First-principles data

Crystal, Case, Method, Remark, Reaction energy from the separated reactants to the product [eV]
"GaN(0001), with three F for every four top Ga atoms", "etch step *GaF2 + HCl(g) → *GaF2-Cl + H (on 1 N), where Cl is shared with Ga and Ga (HCl splitting its H-Cl bond), 1.05 nm² cell", RPBE//r2SCAN+rVV10, not checked against measurements; other bonds change too; the polar slab has an unscreened field, -0.27